C15 ScAl2(211) surface | r2SCAN meta-GGA | surface energy 1.5 J/m²
ZnGaAlGeN4(10-2) surface (P2_1, #4) | r2SCAN meta-GGA | surface energy 1.9 J/m²
niobium dioxide (NbO2) (Pna2_1, #33), (110) face | r2SCAN meta-GGA | surface energy 1.2 J/m²
Cu3O4(100) surface (C2/m, #12) | r²SCAN+U+rVV10 | surface energy 0.5 J/m²
La2Bi4Al3Ir3O18(10-11) surface (P-3, #147) | r2SCAN meta-GGA (remark: perhaps lowered by a distortion) | surface energy 1.3 J/m²
CdGa15As15Po(010) surface (Cm, #8) | r2SCAN meta-GGA | surface energy 0.5 J/m²
KIrPtSiAs (Imm2), (001) surface | r2SCAN meta-GGA | surface energy 0.3 J/m²
Ti7Si3N9(0001) surface (P3m1, #156) | r2SCAN meta-GGA | surface energy 0.1 J/m²